Simulation summary

crystal  space group  theory  remark  K0 [GPa]
rock-salt VC  Fm-3m  AM05  -  325
Sr2GaVO6  Fm-3m  PET-OMat-S+D3(BJ) (machine-learned potential)  -  166
TiIr2NiSi4  Pm  SevenNet-l3i5 (machine-learned potential)  doubtful: it relaxed to a cell whose proportions differ from the given one's by over 8%  206
Fe2Co3Pd3  P4mm  PET-OMat-S (machine-learned potential)  -  133